Within DFT (r2SCAN), TiNbS3 (P3m1) (remark: the magnetic order is undecided) is found to have a net moment of 0.00 μB/atom.
Within DFT (r2SCAN), CuPN2 (I-42d) is found to have a net moment of 0.00 μB/atom.
Within DFT-PBEsol, Sc3ZrON3 (Pm-3m) is found to have a net moment of 0.00 μB/atom.
Within DFT (r2SCAN), Pd2Au3 (Cmcm) is found to have a net moment of 0.00 μB/atom.
Ti2N2ICl (Pmma) was studied in r2SCAN+rVV10, where its net moment equals 0.00 μB/atom.
ScGaO3 (Pna21) was studied in DFT-PBEsol, where its net moment equals 0.00 μB/atom.
Y2GaPb5 (P4/mmm) was studied in DFT (r2SCAN), where its net moment equals 0.00 μB/atom.
PtSnS (Pca21) was studied in r2SCAN+rVV10, where its net moment equals 0.00 μB/atom.
Hg3TaW2S6 (P-62m) was studied in r2SCAN+rVV10, where its net moment equals 0.00 μB/atom.
TiSnO4 (Pmma) was studied in r2SCAN+U, where its net moment equals 0.00 μB/atom.
Within DFT (r2SCAN), HgTaO3 (I4122) is found to have a net moment of 0.00 μB/atom.
Ti3Rh5B2 (P4/mbm) was studied in DFT (r2SCAN) (remark: the magnetic order is undecided), where its net moment equals 0.00 μB/atom.
chalcopyrite MgSnP2 was studied in DFT (r2SCAN), where its net moment equals 0.00 μB/atom.
Within DFT (r2SCAN), RuSiSe (Pmn21) is found to have a net moment of 0.00 μB/atom.
Within r2SCAN+rVV10, Ni2TeS3 (P21) is found to have a net moment of 0.01 μB/atom.
Sc2NiIn (Fm-3m) was studied in DFT-PBEsol, where its net moment equals 0.00 μB/atom.
Within DFT (r2SCAN), PrCd3P3 (P63/mmc) (remark: 4f moments left out) is found to have a net moment of 0.00 μB/atom.
InSb4Te7 (P-3m1) was studied in r2SCAN+rVV10, where its net moment equals 0.00 μB/atom.
Within DFT (r2SCAN), LiPa2Os4Sn (P4/mmm) is found to have a net moment of 0.00 μB/atom.
Within r2SCAN+rVV10, BaZnPbSb (I4/mmm) is found to have a net moment of 0.00 μB/atom.
Ti5CS4 (R-3m) was studied in DFT (r2SCAN), where its net moment equals 0.00 μB/atom.
IrV(BO3)2 (R-3) was studied in r2SCAN+U, where its net moment equals 0.00 μB/atom.
Within r2SCAN+U, TlBaCuO2 (Pnma) is found to have a net moment of 0.00 μB/atom.
MgTa2O4 (Pnnm) was studied in DFT (r2SCAN), where its net moment equals 0.00 μB/atom.
MgNiO2 (R-3m) was studied in DFT (r2SCAN), where its net moment equals 0.00 μB/atom.
NdBiTe (P4/nmm) was studied in r2SCAN+rVV10 (remark: 4f moments left out), where its net moment equals 0.00 μB/atom.
Within r2SCAN+rVV10, SbAsS3 (Pnma) is found to have a net moment of 0.00 μB/atom.
Within HSEsol, ScZr2Ir2AgSnSb2 (Imm2) is found to have a net moment of 0.00 μB/atom.
Within r2SCAN+rVV10, SrBeI4 (I41/amd) is found to have a net moment of 0.00 μB/atom.
SiTeSe (C2/m) was studied in r2SCAN+rVV10, where its net moment equals 0.00 μB/atom.
Within hybrid DFT (HSE06), Zn2GaO2N (P3m1) is found to have a net moment of 0.00 μB/atom.
Within DFT (r2SCAN), Cs3Sc(PO4)2 (P-3m1) is found to have a net moment of 0.00 μB/atom.